Calculated properties

Ta3Rh4Pd (Pmma); r2SCAN; interband part of Im ε(ω) at a photon energy of 3 eV 22; interband part of Im ε(ω) at a photon energy of 5 eV 13
Ta2VC2 (C2/m, No. 12); r2SCAN; mean net atomic charge of Ta from Bader analysis 1.52 e; mean net atomic charge of V from Bader analysis 0.96 e; mean net atomic charge of C from Bader analysis -2.00 e
Sr3Ce2ZrAs6 (C2/m, No. 12); HSE06; calculated energy band gap 0.65 eV
Ni6PtCu5 (Immm, No. 71); r2SCAN; magnitude of m_s(Ni) with SOC 0.50 μ_B; magnitude of m_s(Pt) with SOC 0.24 μ_B; total spin magnetic moment with spin-orbit coupling 3.11 μB per formula unit
Hf2WZn (P4/mmm, No. 123); r2SCAN; wavelength of the dip in reflectivity 480 nm; reflectivity at the dip 42 %
Mg7NiO8 (P4/mmm, No. 123); r²SCAN+U; electron density-of-states effective mass 4.8 m_e; conduction band effective density of states N_c at 300 K 2.6e+20 cm⁻³; energy of the next same-spin conduction band above the lowest conduction band 0.28 eV; hole mass 2.6 m_e; hole density-of-states effective mass 7.8 m_e; effective DOS N_v (T = 300 K) 5.5e+20 cm⁻³
Cu3Se4 (C2/m, No. 12); r2SCAN; ΔE_f -0.10 eV/atom
AuZn (P2_13, No. 198); r2SCAN; DOS at the Fermi level 0.27 per eV per atom